Computed values

β-Ga2O3 in C2/m, no. 12, Ca substitutional on Ga next to a Ge substitutional on Ga, charge 0, on the Ga site with 6 O at 1.94 to 2.07 Å and the Ga site with 4 O at 1.84 to 1.87 Å, atom: Ca with 6 O at 2.20 to 2.31 Å, part of the defect by HSE06 ΔSCF on r2SCAN geometries (remark: such values missed their lab check, which had only other elements) => Ca 2p core-level shift with respect to Ca_Ga in the -1 charge state 0.48 eV